Calculated properties

r2SCAN+rVV10 predicts that the band of the wag of CH2 bonded to C and N (mixed with the umbrella of CH3 bonded to C; one mode per cell) at the reacting site after the step N-Hf(NH2)(NEtMe)2* + NH3 → N-Hf(NH2)2(NEtMe)* + HNEtMe (earlier: Hf(NEtMe)4 binds at N-H and loses NEtMe as HNEtMe, then NH3 replaces the grafted group's NEtMe with NH2, releasing HNEtMe) on (0001) surface of β-Si<sub>3</sub>N<sub>4</sub> bearing 6.0 NH<sub>2</sub> and 6.0 NH per square nanometer (simulation cell of 1.5 nm²) (remark: the product may have lower forms) has a share of the named motion in the band of 42 %. r2SCAN+rVV10 predicts that the band of the bend of OH bonded to Si (mixed with the Si-O stretch of OH bonded to Si; motion of the slab's own bonds; the higher in wavenumber of 2 such; 2 modes per cell) at the reacting site before the step O-SiMe3* + ZrCl4 → O-ZrCl3* + SiMe3Cl (earlier: SiMe3(NMe2) binds at O-H and loses NMe2 as HNMe2) on α-cristobalite SiO2(101) with 4.9 single silanols per nm² (1.6 nm² cell) has a share of the named motion in the band of 45 %.